Task: estimate the r2SCAN molecular dynamics result for the recoil ejection of HfCl3 from the surface of monoclinic HfO2(-111), initially bare, with O replaced by 2 Cl at 5.3 per nm² (outward-normal kick to HfCl3 (3× Hf-Cl surface bonds, Hf at −1.59 Å relative to the highest atom), 1.31 nm² cell area, 0 K, one trajectory, 1.694 eV recoil, fragment comprising the kicked atoms and ligands that remained bound to them, less any that dissociated) (remark: may be off, as the trajectory didn't conserve energy well).
Answer: magnetic moment within the departing fragment's atomic spheres at 53.04 fs 0.00 Bohr magnetons, magnetic moment within the departing fragment's atomic spheres at 155.04 fs 0.00 Bohr magnetons, magnetic moment within the departing fragment's atomic spheres at 371.03 fs 0.00 Bohr magnetons and magnetic moment within the departing fragment's atomic spheres at 572.03 fs 0.00 Bohr magnetons